DFT results

compound; space group; case; method; remark; result
Y-O bond scission in Y(OH)2(H2O)-OSi(OH)3 (Y silicate cluster model) by H2O2 in water without O-O bond cleavage; -; with 3 extra explicit water molecules and 1 M etchant, route where the new group first attaches to the metal; PBE0-D3(BJ)/SMD//B3LYP-D4; "this method missed its lab check; includes the metal's uptake of water; the metal may hold too few waters; forms with a further bridge, which can be much lower, were left out"; "Gibbs free energy of the reactant complex relative to the separated reactants at 25 °C -46.3 kJ/mol; activation free energy from the separated reactants to the first transition state (Y–O bond formation) at 25 °C -29.8 kJ/mol; Gibbs free energy at 25 °C of intermediate Int1 (after the metal binds a new ligand other than water, before bond cleavage) referenced to the infinitely separated reactants -40.7 kJ/mol; G_rel of the 2nd TS (2 H transfers, T = 25 °C, zero at isolated reactants) -29.4 kJ/mol; free energy of intermediate 2, with the bond unbroken and a new non-aqua ligand on the metal centre, relative to the isolated reactants at 25 °C -52.3 kJ/mol; ΔG‡ of TS3 (step with 2 H transfers) with respect to the separated reactants at 25 °C -35.1 kJ/mol"
Zr-for-Hf substitution at the (010)-plane 180° ferroelectric domain wall in o-phase (Pca2_1) HfO2; -; with the tetragonal pattern kept and the polar layers in register, at -1% biaxial strain across the polar axis, charge 0, defect at (0, 0, 0) of the non-polar parent's cell, one defect per 53 Å² of wall; PBEsol on r2SCAN+rVV10 geometries; not checked against measurements; "defect binding energy at the domain wall, where positive values favour binding 0.029 eV; defect energy offset between the two domains, magnitude 0.000 eV"
an O vacancy with added F near the interface of amorphous Al2O3 on amorphous In3GaZn2O8; -; 5.2 Å into the amorphous Al2O3 from interface 1; hybrid DFT (HSE06); "one site in one model; a nearby site is lower; a lower state of another sort isn't counted; a lower structure may be missing; not checked against measurements"; "defect passivation energy, F2 molecule reference, mid-gap Fermi level of amorphous In3GaZn2O8 (negative = energy released) -3.64 eV; E_reaction (passivation by HF, −1/2 H2) at EF = E_midgap of a-In3GaZn2O8, negative for exothermic -0.74 eV"
gaseous AsO2Cl⁺; -; doublet, cation of: chlorodioxoarsenic; ωB97X-D3(BJ); -; "highest O Hirshfeld spin population 0.92; integrated spin density on the Cl atom (Hirshfeld partitioning) 0.03"
Si2N2O; -; recoiling O atom, sinoite structure, axes c < b < a, bonded to 2 Si, 200-atom cell at 0 K, kicked about 3° off the line of one of its bonds, away from that neighbour, 29° from pointing at a bonded neighbour, 99° from the c axis, on a line that passes 0.5 Å from the N atom 2.7 Å ahead, one trajectory after a recoil of 20.6 eV; PBEsol on r2SCAN geometries; not checked against measurements; stored defect energy after relaxation 7.79 eV
fragmentation of adsorbed CH2C(C)CH2 into CH2CC and CH2 adspecies on Al-terminated Al3Ta(110); -; -; harmonic transition-state theory on r2SCAN+rVV10//rev-vdW-DF2; the same calculation in rev-vdW-DF2 missed its lab check on barriers; "log10(k1/s⁻¹), forward step, T = 200 °C -1.7; log10(k1/s⁻¹), forward step, T = 300 °C 1.0; log10(k1/s⁻¹), forward step, T = 400 °C 2.8; log10 of the reverse rate constant in s⁻¹ at 300 °C, per site at unit coverages 4.2"
the gas-phase dissociative electron attachment e⁻ + MoO2Cl2(NMe3) → MoO2Cl2⁻ + NMe3; -; -; r2SCAN-D4//ωB97X-D3(BJ); not checked against measurements; reaction threshold energy from thermochemistry at 0 K -1.55 eV
electron attachment to an isolated TiF(OH) molecule with dissociation into neutral TiF and the OH⁻ anion; -; -; r2SCAN-D4//ωB97X-D3(BJ); not checked against measurements; reaction threshold energy from thermochemistry at 0 K 3.56 eV
a-InGaO (In:Ga = 1:1); -; "In atom (bonded to 6 O; 3.83 Å from the defect) at interstitial H (charge -1; as H on metal; nearest metals In at 1.8 Å, Ga at 2.1 Å, In at 2.3 Å, Ga at 3.3 Å and In at 3.4 Å)"; DFT (r2SCAN); "such values missed their lab check, which had only other elements; a learned potential made the glass; usually not the lowest form at this charge"; "QCC C_Q for In-115 -261 MHz; quadrupolar asymmetry parameter ηQ 0.56"
α-aluminium trifluoride; R-3c; aluminum-site carbon (C(Al)); hybrid DFT (HSE06); -; "shortest C–F separation, defect charge +1 1.29 angstrom; displacement of C from the lattice site in charge state +1 0.63 angstrom; shortest C–F separation, defect charge 0 1.33 angstrom; displacement of C from the lattice site in charge state 0 0.55 angstrom; shortest C–F separation, defect charge -1 1.40 angstrom; displacement of C from the lattice site in charge state -1 1.75 angstrom"
ZB indium monoarsenide; -; arsenic-site silicon (Si(As)), net charge -1 e; DFT (PBEsol); the host's gap nearly or wholly closes in this functional; isotropic on-site force constant of Si 10.2 eV/Å²
elemental silicon-I; -; chlorine at an interstitial site complexed with substitutional germanium (Cl(i)–Ge(Si)), charge +1, atom: Ge with 4 Si at 2.36 to 2.41 Å, part of the defect; r2SCAN ΔSCF; "such values missed their lab check; one k-point can split like atoms by about 0.3 eV"; "Ge 2p core-level shift with respect to Ge_Si in the 0 charge state 0.32 eV; initial-state component of the Ge 2p XPS chemical shift, referenced to germanium substituting for silicon in the 0 charge state 0.34 eV; final-state screening term in ΔEB(Ge 2p) relative to Ge_Si(q = 0) -0.02 eV"
gas-phase reaction BMe2(NiPr2) → BMe2(NHiPr) + propene; -; -; ωB97M-V//PBE0-D3(BJ); not checked against measurements; "ΔrH(298 K) 49.8 kJ/mol; G(products) − G(reactants) at 298 K and 1 bar -10 kJ/mol; G(products) − G(reactants) at 500 K and 1 bar -51 kJ/mol; G(products) − G(reactants) at 700 K and 1 bar -90 kJ/mol"
gaseous WF4; -; name: tungsten tetrafluoride; PBE0-D3(BJ)//ωB97X-D3(BJ); -; ΔE_elec(triplet − singlet) 0.41 eV
first transition state in the aqueous cleavage of the Ge-O bond of Ge(OH)3-OSiH3 (a cluster model of SiGe's oxide) by acid hydrolysis with H3O⁺; -; "3 further explicit waters, etchant at 1 mol/L, associative path; at this point: Ge-O forms"; ωB97M-V/SMD//B3LYP-D4; -; "Wiberg bond index of the Ge–O bond to the leaving group 0.69; IAO charge on the central Ge atom 1.77 e; charge of the departing O atom in the intrinsic atomic orbital basis -0.96 e; WBI(Ge–O, forming) 0.14"
monoclinic HfO2; P21/c; C on O's site next to Ca on Hf's site, charge -1, at a 3-fold site of O, C1 symmetry, local vibrational mode: the only one; DFT (r2SCAN); its lab check passed, but had no case like this; "vibrational frequency in the harmonic approximation 881 1/cm; harmonic vibrational wavenumber after ¹²C → ¹³C isotopic substitution of the defect's C 856 1/cm; harmonic wavenumber after ¹⁶O → ¹⁸O isotopic substitution of one oxygen atom 1.48 Å from the defect's carbon 872 1/cm"
TS2 for Ge–Si bond cleavage in GeH(SiH3)(OH)-SiH3 (SiGe cluster model) by aqueous OH⁻; -; "3 further explicit waters, etchant at 1 mol/L, associative path; at this point: Ge-Si breaks"; ωB97M-V/SMD//B3LYP-D4; -; "Wiberg bond index of the Ge–Si bond to the leaving group 0.12; IAO charge on the central Ge atom 0.96 e; charge of the departing Si atom in the intrinsic atomic orbital basis -0.29 e"
vacancy of B in free-standing monolayer h-BN; -; -; r2SCAN+rVV10; not checked against measurements; "ΔHf for q = 0 with α-B as the reservoir 10.06 eV; neutral defect formation energy (B-rich) 10.06 eV; neutral defect formation energy (N-rich) 7.37 eV"
dissociation of AsClBr into AsCl and Br in the gas phase; -; -; PBE0-D3(BJ)//ωB97X-D3(BJ); not checked against measurements; bond dissociation energy at 0 K 2.69 eV
amorphous InGaZnO4; -; Zn atom (bonded to 4 O at 1.92 to 2.03 Å), quenched, defect-free, sample ID 5; r2SCAN with semicore states; "such values missed their lab check; a learned potential made the glass"; C_Q (e²qQ/h) of ⁶⁷Zn 14.2 MHz
Al/Co-terminated CoAl(110) with adsorbed PO; -; -; rev-vdW-DF2; this method missed its lab check; energy of formation from H2O(g), PH3(g) and H2(g) -1.84 eV
Ge-doped polar orthorhombic ZrO2 (Pca2₁) with Ge on 9.38% of cation sites; -; fully relaxed, single Zr29Ge3O64 SQS; DFT (PBEsol); -; "mean strain-clamped static permittivity, electronic plus ionic 30.7; εa at fixed strain (static, long axis) 21.6; strain-clamped static dielectric constant εbb 33.7; clamped static relative permittivity along the polar axis c 36.9"
gas-phase dissociation InH3(NHMe2) → InH2(NHMe2) + H; -; -; ωB97M-V//ωB97X-D3(BJ); not checked against measurements; bond dissociation energy at 0 K 3.21 eV
palladium (Pd); Fm-3m; 3-layer microtwin on (111), both interfaces combined; DFT (r2SCAN); not checked against measurements; "fault energy per unit area 156 mJ/m²; unrelaxed fault energy 159 mJ/m²"